Calculated properties

Crystal & Case & Functional & Remark & Result \\
\hline
Ga dangling bond (backed by three N) with added H near the interface of SiO2 on GaN(1-100) & depth in GaN = 0.6 Å, relative to interface 1 & TASK & one site in one model; a lower structure may be missing; the passivant doesn't stay bonded at the defect; the defect moves or rebonds away from this site; the same calculation in HSE06 missed its lab check & thermodynamic charge transition level ε(+2/0) referenced to the GaN valence band maximum 1.27 eV \\
an N dangling bond (backed by three Ga) near the interface of HfO2 on GaN(0001) & 1.2 Å into the GaN from interface 2, the N face, (000-1), of GaN against HfO2 & HSE06 & one site in one model; this method failed its lab check on Si and SiC & thermodynamic charge transition level ε(0/-1) referenced to the GaN valence band maximum 0.71 eV; (0/-1) charge transition level below the CBM of GaN 2.50 eV; Fermi level above the amorphous HfO2 VBM at which charge states 0 and -1 have equal formation energy 1.39 eV; (0/-1) charge transition level below the CBM of amorphous HfO2 4.17 eV \\
Ga vacancy near the interface of Al2O3 on GaN(0001) & 6.1 Å into GaN from interface 1, Ga-polarity (0001) face of GaN touching Al2O3, 4 bonds to N & r2SCAN & one site in one model; the same calculation in HSE06 missed its lab check & thermodynamic charge transition level ε(0/-1) referenced to the GaN valence band maximum 0.96 eV; thermodynamic charge transition level ε(-1/-2) referenced to the GaN valence band maximum 1.33 eV \\
interstitial H near the interface of pseudomorphic Al0.25Ga0.75N on GaN(0001) & 0.1 Å into the Al0.25Ga0.75N from interface 2, the N face, (000-1), of GaN against Al0.25Ga0.75N, bonded to 1 Ga + 1 N at charge +1, bonded to 1 Al + 2 Ga at charge -1 & TASK & one site in one model; a metastable level in HSE06; the same calculation in HSE06 missed its lab check & thermodynamic charge transition level ε(0/-1) referenced to the GaN valence band maximum 1.34 eV \\
N vacancy close to the Si3N4/GaN interface for the two polar orientations of GaN & interface 2, GaN (000-1) (N face)/amorphous Si3N4, d = 5.3 Å into the Si3N4, site bonded to 3 Si atoms & TASK & one site in one model; includes a wider rearrangement of the stack; the defect moves or rebonds away from this site; not converged with the cell's size; the same calculation in HSE06 missed its lab check & thermodynamic charge transition level ε(+3/+1) referenced to the GaN valence band maximum 1.27 eV \\
N dangling bond (backed by three Ga) with S in place of the N near the interface of Al2SiO5 on GaN(0001) & distance from interface 2 1.2 Å, within GaN, (000-1) N-face in contact with Al2SiO5 & HISS & one site in one model; one charge is only metastable; the same calculation in HSE06 missed its lab check & thermodynamic charge transition level ε(+2/+1) referenced to the GaN valence band maximum -0.02 eV \\
Ga vacancy (V_Ga) near the heterojunction of pseudomorphic Al0.5Ga0.5N with GaN(0001) & 6.0 Å into Al0.5Ga0.5N from interface 2, N-face GaN (000-1) / Al0.5Ga0.5N, 4-fold N coordination & r2SCAN & one site in one model; a metastable level in HSE06; the defect moves or rebonds away from this site; the same calculation in HSE06 missed its lab check & thermodynamic charge transition level ε(+3/+2) referenced to the GaN valence band maximum 0.20 eV \\